{"compound": "tetragonal Lu1 Se2", "space_group": "P4/nmm", "method": "r²SCAN", "width of the spectral range with hyperbolic behavior [eV]": 1.79, "chroma C*": 31, "L* colour parameter": 65, "CIELAB red–green component": 16, "CIE b*": 27, "minimum plasma energy over polarizations [eV]": 0.26}
{"compound": "orthorhombic S5 Sc7 Si1", "space_group": "Cmcm", "method": "r²SCAN", "width of the spectral range with hyperbolic behavior [eV]": 0.00, "chroma C*": 15, "L* colour parameter": 71, "CIELAB red–green component": 7, "CIE b*": 13, "minimum plasma energy over polarizations [eV]": 1.94}
{"compound": "Li16Cu32GaGe3Si12", "space_group": "I4mm", "method": "r²SCAN", "width of the spectral range with hyperbolic behavior [eV]": 0.00, "chroma C*": 24, "L* colour parameter": 65, "CIELAB red–green component": 21, "CIE b*": -11, "minimum plasma energy over polarizations [eV]": 4.67}
{"compound": "rhombohedral S2 Sn1 Y1", "space_group": "R-3m", "method": "r²SCAN+rVV10", "width of the spectral range with hyperbolic behavior [eV]": 0.42, "chroma C*": 11, "L* colour parameter": 55, "CIELAB red–green component": 11, "CIE b*": 0.0, "minimum plasma energy over polarizations [eV]": 1.82}
{"compound": "monoclinic Li2 Sc1 Se8 Zr4", "space_group": "C2/m", "method": "r²SCAN", "width of the spectral range with hyperbolic behavior [eV]": 0.00, "chroma C*": 14, "L* colour parameter": 51, "CIELAB red–green component": -9, "CIE b*": -11, "minimum plasma energy over polarizations [eV]": 3.09}
{"compound": "orthorhombic La1 Sc1 Te6", "space_group": "Pmmn", "method": "r²SCAN+rVV10", "width of the spectral range with hyperbolic behavior [eV]": 1.64, "chroma C*": 5, "L* colour parameter": 73, "CIELAB red–green component": 4, "CIE b*": 4, "minimum plasma energy over polarizations [eV]": 0.39}
{"compound": "cubic Li3 Pd1", "space_group": "Fm-3m", "method": "r²SCAN", "width of the spectral range with hyperbolic behavior [eV]": 0.00, "chroma C*": 8, "L* colour parameter": 85, "CIELAB red–green component": 1, "CIE b*": 8, "minimum plasma energy over polarizations [eV]": 5.79}
{"compound": "Mg2AlSiB4", "space_group": "P-6m2", "method": "r²SCAN", "width of the spectral range with hyperbolic behavior [eV]": 0.78, "chroma C*": 12, "L* colour parameter": 82, "CIELAB red–green component": 7, "CIE b*": 9, "minimum plasma energy over polarizations [eV]": 1.31}
{"compound": "rhombohedral Ca2 In2 N1", "space_group": "R-3m", "method": "r²SCAN+rVV10", "width of the spectral range with hyperbolic behavior [eV]": 1.05, "chroma C*": 9, "L* colour parameter": 85, "CIELAB red–green component": -1, "CIE b*": 9, "minimum plasma energy over polarizations [eV]": 0.42}
{"compound": "CaGeSi4", "space_group": "P-3m1", "method": "r²SCAN", "width of the spectral range with hyperbolic behavior [eV]": 0.00, "chroma C*": 2, "L* colour parameter": 73, "CIELAB red–green component": -1, "CIE b*": -2, "solar absorption efficiency of a flat surface [%]": 60}
{"compound": "orthorhombic Mg2 Zn1", "space_group": "Pnnm", "method": "r²SCAN", "width of the spectral range with hyperbolic behavior [eV]": 0.00, "chroma C*": 0.0, "L* colour parameter": 95, "CIELAB red–green component": 0.00, "CIE b*": 0.0, "minimum plasma energy over polarizations [eV]": 6.30}
{"compound": "Ti8C3N5", "space_group": "R-3m", "method": "r²SCAN", "width of the spectral range with hyperbolic behavior [eV]": 0.00, "chroma C*": 7, "L* colour parameter": 59, "CIELAB red–green component": 5, "CIE b*": -5, "minimum plasma energy over polarizations [eV]": 5.84}
{"compound": "trigonal Au1 In2 La3", "space_group": "P-3m1", "method": "r²SCAN", "width of the spectral range with hyperbolic behavior [eV]": 0.00, "chroma C*": 5, "L* colour parameter": 81, "CIELAB red–green component": -5, "CIE b*": 2, "minimum plasma energy over polarizations [eV]": 2.86}
{"compound": "LaMgPt", "space_group": "P-62m", "method": "r²SCAN", "width of the spectral range with hyperbolic behavior [eV]": 0.00, "chroma C*": 18, "L* colour parameter": 81, "CIELAB red–green component": -4, "CIE b*": 17, "minimum plasma energy over polarizations [eV]": 2.88}
{"compound": "orthorhombic Ga1 In6", "space_group": "Pbcm", "method": "r²SCAN", "width of the spectral range with hyperbolic behavior [eV]": 0.00, "chroma C*": 0.0, "L* colour parameter": 95, "CIELAB red–green component": 0.00, "CIE b*": 0.0, "minimum plasma energy over polarizations [eV]": 5.20}
{"compound": "tetragonal Al3 Cu9 Ge1", "space_group": "P-42m", "method": "r²SCAN", "width of the spectral range with hyperbolic behavior [eV]": 0.00, "chroma C*": 2, "L* colour parameter": 84, "CIELAB red–green component": 1, "CIE b*": 1, "minimum plasma energy over polarizations [eV]": 3.05}
{"compound": "hexagonal Ag2 Al3 Ca1", "space_group": "P6/mmm", "method": "r²SCAN", "width of the spectral range with hyperbolic behavior [eV]": 0.00, "chroma C*": 3, "L* colour parameter": 82, "CIELAB red–green component": 2, "CIE b*": 2, "minimum plasma energy over polarizations [eV]": 5.44}
{"compound": "orthorhombic Ca2 Na7 Pd1", "space_group": "Cmcm", "method": "r²SCAN", "width of the spectral range with hyperbolic behavior [eV]": 0.00, "chroma C*": 9, "L* colour parameter": 93, "CIELAB red–green component": 0.00, "CIE b*": 9, "minimum plasma energy over polarizations [eV]": 3.41}
{"compound": "rhombohedral In1 S2 Sn1", "space_group": "R-3m", "method": "r²SCAN+rVV10", "width of the spectral range with hyperbolic behavior [eV]": 0.00, "chroma C*": 13, "L* colour parameter": 73, "CIELAB red–green component": -7, "CIE b*": 11, "minimum plasma energy over polarizations [eV]": 4.90}
{"compound": "MgCu2", "space_group": "P63/mmc", "method": "r²SCAN", "width of the spectral range with hyperbolic behavior [eV]": 0.00, "chroma C*": 7, "L* colour parameter": 90, "CIELAB red–green component": 0.00, "CIE b*": 7, "minimum plasma energy over polarizations [eV]": 6.46}
{"compound": "hexagonal Cs6 Ge7 Pt7", "space_group": "P-6", "method": "r²SCAN", "width of the spectral range with hyperbolic behavior [eV]": 0.32, "chroma C*": 10, "L* colour parameter": 73, "CIELAB red–green component": -1, "CIE b*": 10, "minimum plasma energy over polarizations [eV]": 0.33}
{"compound": "tetragonal H1 N4 Sc5", "space_group": "I4/m", "method": "r²SCAN", "width of the spectral range with hyperbolic behavior [eV]": 0.00, "chroma C*": 13, "L* colour parameter": 54, "CIELAB red–green component": 11, "CIE b*": 7, "minimum plasma energy over polarizations [eV]": 2.70}
{"compound": "rhombohedral Ba1 Li2 Te6 Y4", "space_group": "R3m", "method": "r²SCAN", "width of the spectral range with hyperbolic behavior [eV]": 0.13, "chroma C*": 21, "L* colour parameter": 39, "CIELAB red–green component": 18, "CIE b*": -11, "minimum plasma energy over polarizations [eV]": 0.37}
{"compound": "orthorhombic Ca2 Ir1 La1 Sr1", "space_group": "Cmcm", "method": "r²SCAN", "width of the spectral range with hyperbolic behavior [eV]": 0.00, "chroma C*": 10, "L* colour parameter": 76, "CIELAB red–green component": 5, "CIE b*": 9, "minimum plasma energy over polarizations [eV]": 2.42}